{"formula": "amorphous Ta1O2.14N0.24 on Ga2AsSb", "xc": "DFT (r2SCAN)", "remark": "a learned potential made the glass; this method failed its lab check", "insulator density [g/cm³]": 7.272, "insulator's optical permittivity": 4.329}
{"formula": "amorphous MgTiO3 on GaN", "xc": "DFT (r2SCAN)", "remark": "a learned potential made the glass", "insulator density [g/cm³]": 3.357, "insulator's optical permittivity": 3.924}